We ran HSE06 on Clᵢ in Al₀.₅N₀.₅ glass (remark: this method missed its lab check in oxides; a learned potential made the glass) and found that its trap level σ over sites (vertical transition 0 → -1, energies from Ev) is 0.18 eV.
We ran HSE06 on LaSiTiOxNy glass (La:Si:Ti = 58:37:5, O:N = 83:17) (remark: a learned potential made the glass) and found that its calculated band gap including tail states is 4.136 eV.
We ran r2SCAN+rVV10 on Ta₀.₇₁Si₀.₂₄Al₀.₀₅O₂.₃₃ glass (remark: a learned potential made the glass) and found that its harmonic specific heat at 500 K is 0.408 J/(g K) and its harmonic specific heat at 600 K is 0.426 J/(g K).
We ran r²SCAN on Hf on In's site in amorphous InGaZnO4 (mean over sites, Fermi level at the valence band's top, against hcp Hf and tetragonal In) (remark: the same calculation in HSE06 failed its lab check; a learned potential made the glass) and found that its formation energy of the defect with charge +1 is -6.89 eV.
When glassy Fe₀.₇₅P₀.₂₅ is calculated with r²SCAN (remark: a learned potential made the glass), the harmonic specific heat at 500 K is 0.483 J/(g K) and the harmonic specific heat at 600 K is 0.488 J/(g K).
We ran a learned potential on SiSrOxNy glass (Si:Sr = 60:40, O:N = 63:37) and found that its mass density (ρ) is 3.534 g/cc, its atomic density is 68.985 atoms/nm³ and its cation coordination number (average) is 5.157.
When AlBOxNy glass (Al:B = 72:28, O:N = 64:36) is calculated with r2SCAN+rVV10 (remark: a learned potential made the glass), the mass density (ρ) is 2.872 g/cc, the Young modulus is 159.097 GPa, the avg. CN of cations is 3.977, the mean nearest-neighbour bond distance is 1.754 Å and the E_form is -2.324 eV per atom.
When As₂₁Se₇₉ glass is calculated with r2SCAN with HSE06's shift (remark: a learned potential made the glass), the n (λ = 1550 nm) is 2.708.